an O vacancy with added F near the interface of amorphous Al2O3 on amorphous In3GaZn2O8, 0.6 Å into the amorphous In3GaZn2O8 from interface 2 by r²SCAN (remark: one site in one model; not checked against measurements) -> F binding energy at fixed charge state q = +1 (free-atom reference, positive = bound) 6.90 eV
CH3C* adlayer on Mo–Si-terminated tetragonal MoSi2(110), 1.25 nm² cell by r²SCAN+rVV10//rev-vdW-DF2 (remark: not checked against measurements; the surface itself rearranges; at best metastable in rev-vdW-DF2; a forced packing, past saturation) -> average formation energy per adsorbate at a coverage of 11.2 nm⁻², relative to gas-phase CH4 and H2 2.94 eV